| Crystal | Space group | System | Functional | C–P distance in the lowest-energy configuration found [angstrom] |
|---|---|---|---|---|
| cubic Mo | Im3̄m | C_i–P_Mo defect pair, 108-atom host supercell | r2SCAN | 1.76 |